Computed values

We ran r2SCAN on Mg3Rh3In [R-3m] and found that its minimum Mg–Rh interatomic distance is 2.68 angstrom and its minimum Rh–In interatomic distance is 2.69 angstrom. When Mg6Pd7Al16 [Fm-3m, No. 225] is calculated with r2SCAN, the partial DOS of Pd 4d states at EF per eV and Pd atom is 0.11 and the partial DOS of Al 3p states at EF per eV and Al atom is 0.27.